crystal & space group & system & functional & remark & result \\
\hline
C36H30Te6 & P-1, No. 2 & - & PBEsol & doubtful & directionally averaged hole effective mass (harmonic mean) 4.081 m₀ \\
UNi4Sn & F-43m & - & PBEsol & without LO-TO splitting & ω_max(Γ) 329 cm-1 \\
Nb4V4Ru4Al3Ga & P-43m, No. 215 & - & r2SCAN & - & calculated density 7.792 g/cc; mean nearest-neighbour (NN) spacing 2.689 Å; a-axis length 6.222 Å; mean distance between the vanadium site and the 8 closest atoms 2.694 Å \\
Sn3CoNi12 & P4/mmm, No. 123 & - & SevenNet-0 (machine-learned potential) & - & bulk elastic modulus 185 GPa \\
ordered Si0.125Ge0.875 & P-4m2, No. 115 & uniaxial strain ∥ [001]: -3% & GFN1-xTB (tight binding) & - & average volume per atom 23.8 Å3/atom \\
Ba3ZnAs2O & P4/mmm, No. 123 & - & optB88-vdW & - & average volume per atom 33.0 Å3/atom \\
MoVSi & Pnma, No. 62 & - & PET-OMat-S (machine-learned potential) & - & bulk elastic modulus 210 GPa \\
Co4In3Ni3 & P3m1, No. 156 & - & HSE06 & doubtful: it relaxed to a cell whose proportions differ from the given one's by over 8% & net magnetization 1.06 Bohr magnetons per atom \\